the aqueous cleavage of the Si-N bond of Si(NH2)2-NH in the ring Si(NH2)2NH(SiH2NH) (a cluster model of silicon nitride) by HF with H3O⁺, 3 further explicit waters, etchant at 1 mol/L, its parts already together, associative path by ωB97M-V/SMD//B3LYP-D4 (remark: this method missed its lab check; ωB97M-V's Si-N barriers are far below those from measured etch rates) -> contribution of the gas-phase electronic energy to Δ‡G at T = 25 °C 13.8 kJ/mol, continuum solvation component of the Gibbs free energy barrier at 25 °C -7.4 kJ/mol, ΔZPE‡ at 25 °C 1.7 kJ/mol, thermal contribution to the activation enthalpy (excluding zero-point energy) at 25 °C -3.8 kJ/mol, activation entropy term −TΔS‡ at 25 °C 8.4 kJ/mol
oxidation of the Si–Si bond in the silicon cluster model SiH(SiH3)(OH)–SiH3 by aqueous peracetic acid, with 3 extra water molecules treated explicitly, 1 mol L⁻¹ etchant, oxidation via a multistep mechanism by ωB97M-V/SMD//B3LYP-D4 (remark: this method missed its lab check) -> contribution of the gas-phase electronic energy to Δ‡G at T = 25 °C 18.2 kJ/mol, continuum solvation component of the Gibbs free energy barrier at 25 °C 4.5 kJ/mol, ΔZPE‡ at 25 °C 4.4 kJ/mol, thermal contribution to the activation enthalpy (excluding zero-point energy) at 25 °C -2.7 kJ/mol, activation entropy term −TΔS‡ at 25 °C 60.0 kJ/mol
aqueous Sn–N bond cleavage by H2O2 (O–O bond intact) in the Sn(OH)3-NHSn(OH)3 cluster model of an oxidized tin nitride surface, microsolvated by 3 extra waters, 1 mol/L etchant, metal binds the entering ligand first by ωB97M-V/SMD//B3LYP-D4 (remark: this method missed its lab check; a lower path may exist; the metal has fewer neighbors than in many solids, so may react far more easily than its film; the metal may hold too few waters; ωB97M-V's barriers on metals are below measured ones; forms with a further bridge, which can be much lower, were left out) -> contribution of the gas-phase electronic energy to Δ‡G at T = 25 °C 94.5 kJ/mol, continuum solvation component of the Gibbs free energy barrier at 25 °C 7.1 kJ/mol, ΔZPE‡ at 25 °C -1.5 kJ/mol, thermal contribution to the activation enthalpy (excluding zero-point energy) at 25 °C -1.2 kJ/mol, activation entropy term −TΔS‡ at 25 °C 2.8 kJ/mol
the aqueous cleavage of the Si-O bond of Si(CH2SiH3)(OH)2-OSiH3 (a cluster model of a low-k film or a silane's monolayer) by acid hydrolysis with H3O⁺, 3 further explicit waters, etchant at 1 mol/L, associative path by ωB97M-V/SMD//B3LYP-D4 (remark: this method missed its lab check; probably too high, as the hydronium must stay beside the bond) -> contribution of the gas-phase electronic energy to Δ‡G at T = 25 °C 5.5 kJ/mol, continuum solvation component of the Gibbs free energy barrier at 25 °C 27.9 kJ/mol, ΔZPE‡ at 25 °C 6.2 kJ/mol, thermal contribution to the activation enthalpy (excluding zero-point energy) at 25 °C -3.6 kJ/mol, activation entropy term −TΔS‡ at 25 °C 62.4 kJ/mol
H2SO4-induced scission of the Si–O linkage of Si(OH)3-OH in the aqueous phase, associative reaction path, 1 M etchant as a preformed complex, 3 added explicit waters by ωB97M-V/SMD//B3LYP-D4 (remark: this method missed its lab check) -> contribution of the gas-phase electronic energy to Δ‡G at T = 25 °C -109.2 kJ/mol, continuum solvation component of the Gibbs free energy barrier at 25 °C 97.5 kJ/mol, ΔZPE‡ at 25 °C 6.4 kJ/mol, thermal contribution to the activation enthalpy (excluding zero-point energy) at 25 °C -1.7 kJ/mol, activation entropy term −TΔS‡ at 25 °C 57.1 kJ/mol
H2SO4-assisted hydrolysis of the Si–N bond in the silicon nitride cluster model Si(NH2)3-N(SiH3)2 in aqueous solution, associative reaction path, 1 M etchant as a preformed complex, 3 added explicit waters by ωB97M-V/SMD//B3LYP-D4 (remark: this method missed its lab check; probably overstates the barrier, as another protonated group would leave first; ωB97M-V's Si-N barriers are far below those from measured etch rates) -> contribution of the gas-phase electronic energy to Δ‡G at T = 25 °C 181.1 kJ/mol, continuum solvation component of the Gibbs free energy barrier at 25 °C -81.2 kJ/mol, ΔZPE‡ at 25 °C -10.6 kJ/mol, thermal contribution to the activation enthalpy (excluding zero-point energy) at 25 °C -1.9 kJ/mol, activation entropy term −TΔS‡ at 25 °C 1.9 kJ/mol
aqueous Si-O scission with OH⁻ as the etching species (Si(OH)3-OSi(OH)3 cluster for SiO2), 6 additional explicit H₂O, etchant at 1 mol L⁻¹, associative reaction path by ωB97M-V/SMD//B3LYP-D4 (remark: this method missed its lab check) -> contribution of the gas-phase electronic energy to Δ‡G at T = 25 °C 87.0 kJ/mol, continuum solvation component of the Gibbs free energy barrier at 25 °C -34.3 kJ/mol, ΔZPE‡ at 25 °C 1.3 kJ/mol, thermal contribution to the activation enthalpy (excluding zero-point energy) at 25 °C -2.7 kJ/mol, activation entropy term −TΔS‡ at 25 °C 7.0 kJ/mol
aqueous Ge–H oxidation of germanium, modeled as a Ge(GeH3)F2-H cluster, with H2O2 as the oxidant, with 3 extra water molecules treated explicitly, 1 mol L⁻¹ etchant, oxidation via a multistep mechanism by ωB97M-V/SMD//B3LYP-D4 (remark: this method missed its lab check; probably too high, as this functional overestimates saddles with a long O-O bond; ωB97M-V's barriers for Ge and SiGe are far above those from measured etch rates) -> contribution of the gas-phase electronic energy to Δ‡G at T = 25 °C 38.9 kJ/mol, continuum solvation component of the Gibbs free energy barrier at 25 °C 37.5 kJ/mol, ΔZPE‡ at 25 °C 2.3 kJ/mol, thermal contribution to the activation enthalpy (excluding zero-point energy) at 25 °C -1.8 kJ/mol, activation entropy term −TΔS‡ at 25 °C 57.1 kJ/mol
the aqueous cleavage of the Si-Si bond of SiH2(OH)-SiH2BH3⁻ (a cluster model of boron-doped silicon) by water, 3 further explicit waters, in pure water, direct path with no adduct by ωB97M-V/SMD//B3LYP-D4 (remark: this method missed its lab check) -> contribution of the gas-phase electronic energy to Δ‡G at T = 25 °C 142.2 kJ/mol, continuum solvation component of the Gibbs free energy barrier at 25 °C -24.7 kJ/mol, ΔZPE‡ at 25 °C 9.3 kJ/mol, thermal contribution to the activation enthalpy (excluding zero-point energy) at 25 °C -6.7 kJ/mol, activation entropy term −TΔS‡ at 25 °C 56.7 kJ/mol
aqueous cleavage of the Si-C bond of Si(OH)3-CH=CH2 (a cluster model of a low-k film, as made or after a plasma) by HF, 3 additional explicit H₂O, etchant at 1 mol L⁻¹, associative reaction path by ωB97M-V/SMD//B3LYP-D4 (remark: this method missed its lab check) -> contribution of the gas-phase electronic energy to Δ‡G at T = 25 °C 81.1 kJ/mol, continuum solvation component of the Gibbs free energy barrier at 25 °C -6.9 kJ/mol, ΔZPE‡ at 25 °C 6.7 kJ/mol, thermal contribution to the activation enthalpy (excluding zero-point energy) at 25 °C -3.6 kJ/mol, activation entropy term −TΔS‡ at 25 °C 58.5 kJ/mol
the aqueous cleavage of the Si-O bond of SiF-O at a corner of the cage Si4O6, whose other corners bear H (a cluster model of SiO2) by water, 3 further explicit waters, in pure water, associative path by ωB97M-V/SMD//B3LYP-D4 (remark: this method missed its lab check) -> contribution of the gas-phase electronic energy to Δ‡G at T = 25 °C -25.8 kJ/mol, continuum solvation component of the Gibbs free energy barrier at 25 °C 7.1 kJ/mol, ΔZPE‡ at 25 °C 4.7 kJ/mol, thermal contribution to the activation enthalpy (excluding zero-point energy) at 25 °C 1.8 kJ/mol, activation entropy term −TΔS‡ at 25 °C 41.7 kJ/mol
the aqueous oxidation of the Si-H bond of Si(OSiH3)3-H (a cluster model of silicon's native oxide) by H2O2 with F⁻, 3 further explicit waters, etchant at 1 mol/L, its parts already together, multistep oxidation by ωB97M-V/SMD//B3LYP-D4 (remark: this method missed its lab check; probably too high, as this functional overestimates saddles with a long O-O bond) -> contribution of the gas-phase electronic energy to Δ‡G at T = 25 °C -4.3 kJ/mol, continuum solvation component of the Gibbs free energy barrier at 25 °C 64.7 kJ/mol, ΔZPE‡ at 25 °C -5.3 kJ/mol, thermal contribution to the activation enthalpy (excluding zero-point energy) at 25 °C -2.5 kJ/mol, activation entropy term −TΔS‡ at 25 °C 61.4 kJ/mol
the aqueous cleavage of the Si-N bond of Si(CH3)(OH)2-NHSiH3 (a cluster model of SiCN) by OH⁻, 3 further explicit waters, etchant at 1 mol/L, associative path by ωB97M-V/SMD//B3LYP-D4 (remark: this method missed its lab check; ωB97M-V's Si-N barriers are far below those from measured etch rates) -> contribution of the gas-phase electronic energy to Δ‡G at T = 25 °C -65.5 kJ/mol, continuum solvation component of the Gibbs free energy barrier at 25 °C 53.7 kJ/mol, ΔZPE‡ at 25 °C 14.6 kJ/mol, thermal contribution to the activation enthalpy (excluding zero-point energy) at 25 °C -7.5 kJ/mol, activation entropy term −TΔS‡ at 25 °C 72.4 kJ/mol
HCl-induced splitting of Si(OH)2F-OSi(OH)3 (SiO2 model cluster) at its Si–O bond under aqueous conditions, associative reaction path, 1 M etchant as a preformed complex, 3 added explicit waters by ωB97M-V/SMD//B3LYP-D4 (remark: this method missed its lab check) -> contribution of the gas-phase electronic energy to Δ‡G at T = 25 °C -29.0 kJ/mol, continuum solvation component of the Gibbs free energy barrier at 25 °C 43.9 kJ/mol, ΔZPE‡ at 25 °C 11.0 kJ/mol, thermal contribution to the activation enthalpy (excluding zero-point energy) at 25 °C 0.0 kJ/mol, activation entropy term −TΔS‡ at 25 °C 54.3 kJ/mol
Si–Si cleavage step in silicon wet etching by aqueous HF/acetic acid (cluster model Si(SiH3)2(OH)-SiH3), associative reaction path, 1 M etchant as a preformed complex, 3 added explicit waters by ωB97M-V/SMD//B3LYP-D4 (remark: this method missed its lab check) -> contribution of the gas-phase electronic energy to Δ‡G at T = 25 °C 54.9 kJ/mol, continuum solvation component of the Gibbs free energy barrier at 25 °C -26.9 kJ/mol, ΔZPE‡ at 25 °C 1.6 kJ/mol, thermal contribution to the activation enthalpy (excluding zero-point energy) at 25 °C -0.1 kJ/mol, activation entropy term −TΔS‡ at 25 °C 57.3 kJ/mol
the aqueous cleavage of the Si-Ge bond of SiH2(OH)-GeH3 (a cluster model of SiGe) by water, 3 further explicit waters, in pure water, associative path by ωB97M-V/SMD//B3LYP-D4 (remark: this method missed its lab check; ωB97M-V's barriers for Ge and SiGe are far above those from measured etch rates) -> contribution of the gas-phase electronic energy to Δ‡G at T = 25 °C 52.2 kJ/mol, continuum solvation component of the Gibbs free energy barrier at 25 °C -12.5 kJ/mol, ΔZPE‡ at 25 °C 9.4 kJ/mol, thermal contribution to the activation enthalpy (excluding zero-point energy) at 25 °C -3.1 kJ/mol, activation entropy term −TΔS‡ at 25 °C 48.0 kJ/mol
aqueous cleavage of the Si-H bond of SiH-H on an edge of a ten-atom cage cut from silicon and capped with H, as on a (100) face (a cluster model of silicon) by HF, 3 additional explicit H₂O, etchant at 1 mol L⁻¹, associative reaction path by ωB97M-V/SMD//B3LYP-D4 (remark: this method missed its lab check) -> contribution of the gas-phase electronic energy to Δ‡G at T = 25 °C 78.2 kJ/mol, continuum solvation component of the Gibbs free energy barrier at 25 °C -38.8 kJ/mol, ΔZPE‡ at 25 °C -8.3 kJ/mol, thermal contribution to the activation enthalpy (excluding zero-point energy) at 25 °C 3.6 kJ/mol, activation entropy term −TΔS‡ at 25 °C 45.1 kJ/mol
HCl-induced splitting of Y(OH)F(H2O)-OY(OH)2(H2O) (Y2O3 model cluster) at its Y–O bond under aqueous conditions, 1 M pre-complexed etchant, +3 explicit H2O, new metal-ligand bond forms first by ωB97M-V/SMD//B3LYP-D4 (remark: this method missed its lab check; the metal has fewer neighbors than in many solids, so may react far more easily than its film; the metal may hold too few waters; ωB97M-V's barriers on metals are below measured ones; forms with a further bridge, which can be much lower, were left out) -> contribution of the gas-phase electronic energy to Δ‡G at T = 25 °C 29.8 kJ/mol, continuum solvation component of the Gibbs free energy barrier at 25 °C 11.5 kJ/mol, ΔZPE‡ at 25 °C 4.0 kJ/mol, thermal contribution to the activation enthalpy (excluding zero-point energy) at 25 °C -6.1 kJ/mol, activation entropy term −TΔS‡ at 25 °C 11.4 kJ/mol
zirconium silicate model compound Si(OH)3-OZr(OH)3 undergoing Si–O rupture through acidic hydrolysis with H3O⁺ in aqueous medium, 3 additional explicit H₂O, etchant at 1 mol L⁻¹, associative reaction path by ωB97M-V/SMD//B3LYP-D4 (remark: this method missed its lab check; the metal has fewer neighbors than in many solids, so may react far more easily than its film; the metal may hold too few waters; forms with a further bridge, which can be much lower, were left out) -> contribution of the gas-phase electronic energy to Δ‡G at T = 25 °C 65.2 kJ/mol, continuum solvation component of the Gibbs free energy barrier at 25 °C 1.2 kJ/mol, ΔZPE‡ at 25 °C 2.8 kJ/mol, thermal contribution to the activation enthalpy (excluding zero-point energy) at 25 °C -5.2 kJ/mol, activation entropy term −TΔS‡ at 25 °C 11.4 kJ/mol
hydrolysis of SiH2(GeH3)–GeH3 (a cluster mimicking SiGe) at the Si–Ge bond promoted by HF(aq), explicit solvation by 3 extra waters, 1 molar etchant, direct channel, not via an adduct by ωB97M-V/SMD//B3LYP-D4 (remark: this method missed its lab check; ωB97M-V's barriers for Ge and SiGe are far above those from measured etch rates) -> contribution of the gas-phase electronic energy to Δ‡G at T = 25 °C 128.5 kJ/mol, continuum solvation component of the Gibbs free energy barrier at 25 °C -54.4 kJ/mol, ΔZPE‡ at 25 °C -3.0 kJ/mol, thermal contribution to the activation enthalpy (excluding zero-point energy) at 25 °C 0.1 kJ/mol, activation entropy term −TΔS‡ at 25 °C 53.0 kJ/mol
cleavage of the Sn–O bond of the tin silicate cluster model Sn(OH)3-OSi(OH)3 by OH⁻ in water, hydrolysis reaction, 3 additional explicit waters, etchant concentration 1 mol/L by ωB97M-V/SMD//B3LYP-D4 (remark: this method missed its lab check; rough, as its top isn't a saddle; the metal has fewer neighbors than in many solids, so may react far more easily than its film; the metal may hold too few waters; ωB97M-V's barriers on metals are below measured ones; forms with a further bridge, which can be much lower, were left out) -> contribution of the gas-phase electronic energy to Δ‡G at T = 25 °C 0.4 kJ/mol, continuum solvation component of the Gibbs free energy barrier at 25 °C 33.6 kJ/mol, ΔZPE‡ at 25 °C 0.8 kJ/mol, thermal contribution to the activation enthalpy (excluding zero-point energy) at 25 °C -4.1 kJ/mol, activation entropy term −TΔS‡ at 25 °C 7.7 kJ/mol
cleavage of the Si-N bond in Si(NHSiH3)2F-NHSiH3 (Si3N4 cluster model) by aqueous HF in the presence of acetic acid, associative reaction path, 1 M etchant as a preformed complex, 3 added explicit waters by ωB97M-V/SMD//B3LYP-D4 (remark: this method missed its lab check; ωB97M-V's Si-N barriers are far below those from measured etch rates) -> contribution of the gas-phase electronic energy to Δ‡G at T = 25 °C -26.1 kJ/mol, continuum solvation component of the Gibbs free energy barrier at 25 °C 3.8 kJ/mol, ΔZPE‡ at 25 °C 8.6 kJ/mol, thermal contribution to the activation enthalpy (excluding zero-point energy) at 25 °C -1.1 kJ/mol, activation entropy term −TΔS‡ at 25 °C 60.6 kJ/mol
aqueous cleavage of the Si-N bond of Si(NHSiH3)2F-NHSiH3 (a cluster model of silicon nitride) by H2O2 (keeping its O-O bond), 3 additional explicit H₂O, etchant at 1 mol L⁻¹, associative reaction path by ωB97M-V/SMD//B3LYP-D4 (remark: this method missed its lab check; ωB97M-V's Si-N barriers are far below those from measured etch rates) -> contribution of the gas-phase electronic energy to Δ‡G at T = 25 °C -44.7 kJ/mol, continuum solvation component of the Gibbs free energy barrier at 25 °C 39.4 kJ/mol, ΔZPE‡ at 25 °C 13.2 kJ/mol, thermal contribution to the activation enthalpy (excluding zero-point energy) at 25 °C -6.5 kJ/mol, activation entropy term −TΔS‡ at 25 °C 69.4 kJ/mol
hydrolytic Si–N scission by liquid H2O in a Si(NHSiH3)(NH2)2-NH2 cluster representing silicon nitride, microsolvated by 3 additional waters, in pure water, associative channel by ωB97M-V/SMD//B3LYP-D4 (remark: this method missed its lab check; ωB97M-V's Si-N barriers are far below those from measured etch rates) -> contribution of the gas-phase electronic energy to Δ‡G at T = 25 °C 31.9 kJ/mol, continuum solvation component of the Gibbs free energy barrier at 25 °C -4.4 kJ/mol, ΔZPE‡ at 25 °C 6.0 kJ/mol, thermal contribution to the activation enthalpy (excluding zero-point energy) at 25 °C -1.3 kJ/mol, activation entropy term −TΔS‡ at 25 °C 45.9 kJ/mol